First-principles data

Q: What does r2SCAN+SOC give for the (100) surface of NbZnGa [P4/nmm] (9.2 Å film)?
A: The work function is 4.42 eV.

Q: What does DFT (LDA) give for a (100)-oriented surface of tetragonal LaAu2GaSn [P4/nmm, tetragonal] (4.5 Å thin film)?
A: The work function is 3.92 eV.

Task: estimate the DFT (LDA) result for a (0001)-oriented surface of trigonal SnTe2 [P-3m1, trigonal] (22.8 Å thin film).
Answer: work function 5.18 eV

Q: What does vdW-DF-C09 give for a (110)-oriented surface of orthorhombic CuZn3Ga [Cmcm, orthorhombic] (8.1 Å thin film)?
A: The work function is 4.14 eV.

Q: What does DFT-PBEsol give for a (010)-oriented surface of orthorhombic ordered Sn1.5Ge2.5C [Imm2, orthorhombic] (7.7 Å thin film)?
A: The work function is 4.46 eV.

Q: What does r2SCAN+SOC give for a (001)-oriented surface of tetragonal Zr2Nb [P4/nmm, tetragonal] (11.3 Å thin film)?
A: The work function is 3.24 eV.

Q: What does r2SCAN+SOC give for a (110)-oriented surface of tetragonal Pt4Sn [I4/m, tetragonal] (8.9 Å thin film)?
A: The work function is 4.92 eV.

Q: What does HISS give for a (110)-oriented surface of tetragonal Mn2Ga3 [P4/m, tetragonal] (8.5 Å thin film)?
A: The work function is 4.06 eV.

Task: estimate the GAM result for a (101)-oriented surface of tetragonal Hf4FeSi [P4/mcc, tetragonal] (8.2 Å thin film).
Answer: work function 3.67 eV

Task: estimate the DFT-PBEsol result for a (110)-oriented surface of cubic MgPtPdAl [F-43m, cubic] (4.4 Å thin film).
Answer: work function 4.24 eV

Q: What does MS-B86bl give for a (110)-cut slab of YbIr (thickness t ≈ 12 Å)?
A: The work function is 3.29 eV.

Q: What does vdW-DF2 give for a (110) film of CuAu5Sn4 (about 12 Å thick, with Ag for the outermost Sn)?
A: The work function is 4.86 eV.